First-principles data

1. SbP₂O₇ [P2₁/c, No. 14]: r2SCAN energy offset between the first and second valence bands 0.00 eV
2. ordered CsI₀.₂Br₀.₈ [Immm, No. 71]: r²SCAN+rVV10 energy offset between the first and second valence bands 0.01 eV
3. Li3Tm3ZrS8 [R-3m]: r2SCAN energy offset between the first and second valence bands 0.01 eV
4. CsLiHgSe₂ [I4̄m2, No. 119]: r²SCAN+rVV10 energy offset between the first and second valence bands 0.00 eV
5. C26H19N3O6 [C2]: r²SCAN+rVV10 energy offset between the first and second valence bands 0.27 eV
6. CsKBeH₄ [Cmcm, No. 63]: r2SCAN energy offset between the first and second valence bands 0.16 eV
7. SrCaAuP [F4̄3m, No. 216]: r2SCAN energy offset between the first and second valence bands 1.13 eV
8. Sr₃OSe₂ [C2/c, No. 15]: r²SCAN+rVV10 energy offset between the first and second valence bands 0.00 eV